compound & symmetry & theory & remark & result \\
\hline
Al3PAsSb & P3m1 & DFT-PBEsol & doubtful: the gap is so narrow that the bands may be inverted & harmonic average of the effective mass of holes over crystal directions 0.284 m_0 \\
BaAlSnH & P3m1 & DFT-PBEsol & doubtful: two programs disagree under PBEsol & harmonic average of the effective mass of holes over crystal directions 0.417 m_0 \\
InBPSb & R3m & vdW-DF3-opt1 & - & harmonic average of the effective mass of holes over crystal directions 0.137 m_0 \\
Zn5S3Te2 & C2 & SOGGA11 & - & harmonic average of the effective mass of holes over crystal directions 0.354 m_0 \\
YInCO & R-3m & DFT-r2SCAN & - & harmonic average of the effective mass of holes over crystal directions 0.272 m_0 \\
AgInGa4TeS3Se4 & Cm & DFT-PBEsol & - & harmonic average of the effective mass of holes over crystal directions 0.795 m_0; Hill shear modulus 17.80 GPa; Young's modulus E in the Hill approximation 46.36 GPa; highest Gamma-point phonon wavenumber of the calculated cell 322.1 cm⁻¹; ΔE_mix vs. P-42m AgInGa4S4Se4 and P-42m AgInGa4Te4Se4 -0.463 meV atom⁻¹; VRH Poisson's ratio 0.302 \\
Mg3Zn3S2Se2Te2 & P1 & DFT-r2SCAN & doubtful & harmonic average of the effective mass of holes over crystal directions 0.600 m_0 \\
Na2TeI6 & P-31m & rVV10 & - & harmonic average of the effective mass of holes over crystal directions 0.990 m_0; Hill shear modulus 4.76 GPa; Young's modulus E in the Hill approximation 12.65 GPa; single-crystal elastic constant C11 23.43 GPa; single-crystal elastic constant C12 8.39 GPa \\
Li2NaTa3O9 & P-3m1 & r2SCAN+D3(BJ)-ATM & - & harmonic average of the effective mass of holes over crystal directions 1.682 m_0 \\
Li2BaO2 & P-3m1 & DFT-r2SCAN & doubtful & harmonic average of the effective mass of holes over crystal directions 1.638 m_0 \\
GeSi4C5 & Imm2 & TASK & doubtful & harmonic average of the effective mass of holes over crystal directions 0.527 m_0 \\
Pb4CdTe5 & I4/m & mBJ & - & harmonic average of the effective mass of holes over crystal directions 0.241 m_0 \\